Calculated properties

1. cubic AlMnNiRu (F-43m, No. 216): GGA-PBEsol minimum optical phonon frequency ω_min at the Γ point (imaginary modes negative) 207.4 cm^-1
2. double perovskite Ca2FeO6Os (P21/c, No. 14), neutral antisite Ca on the Fe sublattice, simulation box of 40 atoms: r²SCAN (remark: doubtful: the moment doesn't fit the electron count, so bands are partly filled on this k-mesh) net μ_spin per cell 25.78 Bohr magnetons, largest local spin magnetic moment μ_spin 4.034 Bohr magnetons
3. Sc2Cu2In (P4/mbm): r²SCAN formation enthalpy -0.4 eV atom⁻¹
4. Sc2HfIr9 (P4/mmm), Cu substituting for Ir (site 1 of 4), 1 in 18: vdW-DF2 (remark: doubtful: it includes the strain energy of another functional's geometry) energy of substitution 0.6 eV
5. Ba2In2AsP (Pmn21): rMS-RPBEl (remark: doubtful: it includes the strain energy of another functional's geometry) formation energy referenced to the Pnma phases of BaInP and BaInAs 2.058 meV atom⁻¹
6. SrS3, (100) film, about 13 Å thick, with Te for the outermost S: r²SCAN EA 3.9 eV
7. tetragonal Al2Cu2IrPtTi2 (P-4m2, No. 115), neutral Cu vacancy (site 1 of 2), simulation box of 32 atoms: r²SCAN density of states within about 0.4 eV of the Fermi energy 0.546 states/eV per atom
8. monoclinic CdS2SeTe3Zn5 (Cm, No. 8): GGA-PBEsol average volume per atom 25 Å³/atom